Calculated properties

## zinc blende CdSe (F-43m, no. 216), uniaxial [001] strain of -2.4%
PBEsol on HSE06 bands+SOC results
electron mobility averaged over all directions at 300 K: 758.6 cm²/Vs
μ_e along the stress axis at 300 K: 760.0 cm²/Vs
average electron mobility perpendicular to the stress at 300 K: 758.0 cm²/Vs
directionally averaged hole mobility at 300 K: 61.27 cm²/Vs
hole mobility parallel to the applied stress at 300 K: 79.42 cm²/Vs
300 K mobility of holes averaged over directions perpendicular to the stress: 52.19 cm²/Vs
measured: unstrained CdSe (zincblende, F-43m): hole mobility 10 cm²/(V s) (intrinsic); unstrained CdSe (β, F-43m): electron mobility 500 cm²/(V s) (single crystal, 300 K, largest measured, nearly pure)

## orthorhombic TaNbN2 (Pmm2, no. 25)
r2SCAN+SOC results
computed E_gap: 0.00 eV

## tetragonal CdHgS2 (P-4m2, no. 115)
PBEsol results
ρ: 6.224 g/cm³
average distance from each atom to its closest neighbor: 2.532 Å
mean Hg–neighbor distance (4 nearest neighbors): 2.548 Å
mean Cd–neighbor distance (4 nearest neighbors): 2.527 Å

## tetragonal ZnCdTe2 (P-4m2, no. 115)
Stillinger-Weber (force field) results
average volume per atom: 31.1 Å^3/atom